SrInRuO5 in Pbam was studied in r2SCAN, where its net magnetization equals 0.00 μ_B/atom. CuMgNiCoSe4 in P63/mmc, #194 was studied in r2SCAN+rVV10, where its net magnetization equals 0.00 μ_B/atom. Within r2SCAN, Zn2BeO3 in P42/mnm, #136 is found to have a net magnetization of 0.00 μ_B/atom. silver antimonate (AgSbO3) in Pn-3, #201 was studied in r2SCANh, where its net magnetization equals 0.00 μ_B/atom.